Computed values

Q: What does r2SCAN give for Ca at the Σ3 (112)[1-10] symmetric tilt grain boundary in bcc Mo (one solute atom per 0.73 nm²) (remark: not checked against measurements)?
A: The solute segregation energy at the as-cleaved fracture surface, no redistribution to more stable sites, relative to a substitutional site in bulk Mo (negative means attraction to the surface) is -3.73 eV.